Simulation summary

| Formula | Space group | System | Theory | Result |
|---|---|---|---|---|
| ordered Al2Te1.5Se1.5 | Cm | in the Al4Te3S3 lattice | HSE06 | ⟨dNN⟩ 2.445 Å; average distance from the Se site to its 3 nearest neighbors 2.410 Å |
| HfPt2Se3Te3 | Cm | on the lattice of VPt2Se3Te3 | rev-vdW-DF2 | ⟨dNN⟩ 2.602 Å; average distance from the Hf site to its 6 nearest neighbors 2.793 Å |
| C5H9Br4Hg2NO2 | P1 | in the C5H9Cl4Hg2NO2 lattice | HSE06+D3 | ⟨dNN⟩ 1.455 Å; mean distance between the Br site and its first-shell neighbors 2.574 Å |
| Pb4Bi4Se5Te5 | Pm | biaxially strained by +2.4% in the (001) plane, cell otherwise fixed | r²SCAN+rVV10 | ⟨dNN⟩ 3.047 Å; smallest first-neighbour distance of bismuth 2.868 Å; longest Bi bond length in the first coordination shell 3.329 Å |